A (001)-oriented slab of MnP (manganese phosphide) (t ≈ 9 Å, outermost P atoms replaced with B) was studied in DFT (PBE), where its ⟨d_NN⟩ equals 2.163 Å, its vertical distance between the top and bottom atoms equals 6.607 Å and its nearest-neighbour distance from a substitution site to the rest of the slab equals 2.066 Å. the B2 cesium chloride (110) surface (5.6 Å thick) was studied in r2SCAN meta-GGA, where its ⟨d_NN⟩ equals 3.496 Å, its film thickness t from the outermost nuclear positions equals 2.847 Å and its shortest interatomic distance d_min equals 3.496 Å. the tetragonal RuCoSi₂ (110) surface (P4/mmm) (6.1 Å thick) was studied in DFT (PBEsol), where its ⟨d_NN⟩ equals 2.374 Å, its film thickness t from the outermost nuclear positions equals 4.137 Å and its shortest interatomic distance d_min equals 2.270 Å. The (11-20) surface of CaGeSi (R3m) (5.9 Å film) was studied in DFT (PBE), where its ⟨d_NN⟩ equals 2.635 Å, its film thickness t from the outermost nuclear positions equals 4.472 Å and its shortest interatomic distance d_min equals 2.449 Å. Within r2SCAN meta-GGA, the cubic Ta₄InTe₄Se₄ (001) surface (F4̄3m) (11.0 Å thick) is found to have a ⟨d_NN⟩ of 2.609 Å, a film thickness t from the outermost nuclear positions of 9.011 Å and a shortest interatomic distance d_min of 2.457 Å. Within DFT-LDA, the monoclinic Mg₂CdHg₂S₂Te₃ (010) surface (Cm) (4.4 Å thick) is found to have a ⟨d_NN⟩ of 2.529 Å, a film thickness t from the outermost nuclear positions of 3.252 Å and a shortest interatomic distance d_min of 2.355 Å. The (100) surface of PtPdSi2 (Pmn21) (5.3 Å film) was studied in DFT (PBEsol), where its ⟨d_NN⟩ equals 2.383 Å, its film thickness t from the outermost nuclear positions equals 3.402 Å and its shortest interatomic distance d_min equals 2.364 Å. Within DFT (PBEsol), the rhombohedral Ga₄AlP₄As (112̄0) surface (R3m) (5.8 Å thick) is found to have a ⟨d_NN⟩ of 2.348 Å, a film thickness t from the outermost nuclear positions of 4.530 Å and a shortest interatomic distance d_min of 2.318 Å. Within DFT (PBEsol), the (112̄0) face of trigonal LiGaS₂ (lithium thiogallate) (P3m1) (15.2 Å thick) is found to have a ⟨d_NN⟩ of 2.257 Å, a film thickness t from the outermost nuclear positions of 14.45 Å and a shortest interatomic distance d_min of 2.141 Å. A 2D slab of hexagonal MoSTe (P6₃mc) (2-layer stack) was studied in r2SCAN+D3(BJ), where its ⟨d_NN⟩ equals 2.519 Å, its vertical distance between the top and bottom atoms equals 9.976 Å and its mean interlayer distance equals 6.622 Å. Within DFT (PBEsol), the tetragonal Ga₃As₂Sb (100) surface (I4̄m2) (6.2 Å thick) is found to have a ⟨d_NN⟩ of 2.488 Å, a film thickness t from the outermost nuclear positions of 4.861 Å and a shortest interatomic distance d_min of 2.442 Å. A (100)-oriented slab of Cu₃Sb (tricopper antimonide) (t ≈ 9 Å, outermost Cu atoms replaced with Li) was studied in DFT (PBE), where its ⟨d_NN⟩ equals 2.604 Å, its vertical distance between the top and bottom atoms equals 6.685 Å and its nearest-neighbour distance from a substitution site to the rest of the slab equals 2.650 Å. the bcc molybdenum (110) surface (20.1 Å thick) was studied in DFT (PBE), where its ⟨d_NN⟩ equals 2.699 Å, its film thickness t from the outermost nuclear positions equals 17.70 Å and its shortest interatomic distance d_min equals 2.652 Å. Within DFT (PBEsol), a (100)-oriented slab of ScInN₂ (t_film ≈ 10 Å, surface ∥ parent {110}_cubic, outermost Sc → Al) is found to have a ⟨d_NN⟩ of 2.112 Å, a vertical distance between the top and bottom atoms of 8.158 Å and a nearest-neighbour distance from a substitution site to the rest of the slab of 1.911 Å. Within DFT (PBE), the (11-20) surface of Ge2Si3C3Sn2 (R3m) (3.6 Å film) is found to have a ⟨d_NN⟩ of 1.999 Å, a film thickness t from the outermost nuclear positions of 3.004 Å and a shortest interatomic distance d_min of 1.797 Å. Within DFT (PBE), the cubic Mg₂AgZn (110) surface (Fm3̄m) (14.1 Å thick) is found to have a ⟨d_NN⟩ of 2.862 Å, a film thickness t from the outermost nuclear positions of 12.05 Å and a shortest interatomic distance d_min of 2.840 Å.